DFT results

According to r2SCAN meta-GGA, the (310) facet of Hf2ZrGe2 in #127 has a surface formation energy of 1.98 J/m². According to DFT (PBEsol), Gd3CuO6 in #2 has a D_calc of 8.01 g cm⁻³ and a formation energy with respect to competing phases of 9 meV atom⁻¹. At the r2SCAN meta-GGA level, Ta2Nb2AuC3 in #194 shows a magnetization M of 0.00 μB/atom. According to HSEsol, MgZn2Se3 in Cmc21 (remark: without LO-TO splitting) has a highest-frequency Γ mode without LO–TO splitting of 286 cm⁻¹. At the r2SCAN meta-GGA level, Sr3Ta4O12 in #204 (remark: without scattering by electrons; metallic, and in good metals electrons carry most of the heat; the lattice part leaves out scattering by electrons, so may be too high) shows an electronic part of the thermal conductivity at 300 K derived from the electrical resistivity via the W–F law of 52.00 W/m-K, an aa component of the lattice thermal conductivity tensor at 300 K (BTE with r2SCAN force constants) of 6.53 W/m-K, a b-axis κl at T = 300 K obtained by solving the BTE with the r²SCAN functional of 6.53 W/m-K, a κph ∥ c (300 K, BTE, r2SCAN) of 6.53 W/m-K, an average LTC at 300 K excluding isotope scattering, from r2SCAN Boltzmann transport calculations of 6.54 W/m-K and a lattice contribution to the thermal conductivity at 300 K, maximized over direction (Boltzmann equation, r2SCAN functional) of 6.53 W/m-K. According to r2SCAN meta-GGA, Ni2Pd in #71 has a maximum local magnetic moment of 0.92 μ_B, a magnetisation μ0M of 0.62 T, a magnitude of the spin polarisation of the Fermi-level density of states of 80 % and a ferromagnetic stabilization energy relative to the lowest competing magnetic order of 49 meV per magnetic atom. According to r2SCAN meta-GGA, the (001) facet of LiRhHfO4 in #74 has a surface formation energy of 1.37 J/m². According to r2SCAN meta-GGA, Ta6W5Ir in #12 has a D_calc of 18.30 g cm⁻³, a formation energy with respect to competing phases of 18 meV atom⁻¹, an atomization energy per atom of 8.11 eV/atom and a density of states at the Fermi level of 0.35 per eV per atom. According to r2SCAN meta-GGA, Sr8Cu3In4N5 in #71 has a magnetization M of 0.00 μB/atom. At the r2SCANh, of the electrons alone, at long wavelengths level, CaCN2 in R-3m shows a n_max − n_min of 0.448 and a refractive index n of 1.765. According to Boltzmann equation in PET-MAD, on a structure that the potential relaxed and DFT didn't, Cd2Sn2Sb3P in C2 (temperature: 300) (remark: without scattering by electrons) has a directionally averaged lattice contribution to the thermal conductivity at 300 K (MLFF + BTE) of 5.27 W/m-K, a largest eigenvalue of the κl tensor at 300 K (MLIP + BTE) of 5.63 W/m-K, a LTC in the most thermally resistive direction at 300 K from the phonon Boltzmann equation with MLIP force constants of 4.95 W/m-K, an anisotropy factor κ_lat(max)/κ_lat(min) at T = 300 K from the BTE with MLIP force constants of 1.14, an average isotopically pure lattice thermal conductivity at 300 K (BTE, machine-learning potential) of 5.33 W/m-K and a lattice contribution to the a-axis thermal conductivity at 300 K (MLFF + BTE) of 5.43 W/m-K. At the r2SCAN meta-GGA level, Ca2BN2F in Pnma shows a heat of formation of -2.10 eV/atom.